Calculated properties

Crystal; Case; Method; Remark; Result
B in place of one Si atom in the top plane of the Si-terminated C49-TiSi2(021) surface; axes a < c < b; rev-vdW-DF2; the real surface would probably be partly covered by its own adatoms; "B z-coordinate relative to the top atoms of the clean slab (positive towards vacuum) -0.50 angstrom; B displacement from the ideal lattice site 0.52 angstrom; nearest-neighbor B–Si distance 1.95 angstrom; nearest-neighbor B–Ti distance 2.29 angstrom; Bader charge on B -1.36 e; maximum host-atom displacement Δr_max 0.13 angstrom"
Ru(10-10) with one Ru atom 4.6 Å below the surface replaced by B; -; rev-vdW-DF2; -; "B z-coordinate relative to the top atoms of the clean slab (positive towards vacuum) -5.16 angstrom; B displacement from the ideal lattice site 0.64 angstrom; nearest-neighbor B–Ru distance 2.25 angstrom; Bader charge on B -0.09 e; maximum host-atom displacement Δr_max 0.07 angstrom"
B penetration TS at Al3Ta(110) (Al-terminated); B areal density 1.4 nm⁻², path endpoints: lowest-energy sites on the surface and up to 2.15 Å below it; rev-vdW-DF2; the saddle leads to a state with a displaced host atom; "B z-coordinate relative to the top atoms of the clean slab (positive towards vacuum) -0.95 angstrom; nearest-neighbor B–Al distance 2.11 angstrom; nearest-neighbor B–Ta distance 2.30 angstrom; Bader charge on B -2.84 e"
B incorporated interstitially just under the mixed Co–Si termination of CoSi(100); 1.3 B atoms/nm², lowest-energy site 2.15–4.3 Å below the surface; rev-vdW-DF2; metastable, as a structure with a displaced host atom lies lower; "B z-coordinate relative to the top atoms of the clean slab (positive towards vacuum) -3.43 angstrom; nearest-neighbor B–Si distance 1.97 angstrom; nearest-neighbor B–Co distance 1.99 angstrom; Bader charge on B -1.19 e"
B_Co defect 1.9 Å beneath the Co/Si-terminated (110) surface of CoSi2; -; rev-vdW-DF2; -; "B z-coordinate relative to the top atoms of the clean slab (positive towards vacuum) -1.93 angstrom; B displacement from the ideal lattice site 0.01 angstrom; nearest-neighbor B–Si distance 2.26 angstrom; Bader charge on B -1.41 e; maximum host-atom displacement Δr_max 0.13 angstrom"
B in place of one Co atom in the top plane of the ferromagnetic Co(0001) surface; -; rev-vdW-DF2; -; "B z-coordinate relative to the top atoms of the clean slab (positive towards vacuum) -0.36 angstrom; B displacement from the ideal lattice site 0.36 angstrom; nearest-neighbor B–Co distance 2.13 angstrom; Bader charge on B -0.35 e; change in the slab's magnetic moment -2.7 μB; maximum host-atom displacement Δr_max 0.07 angstrom"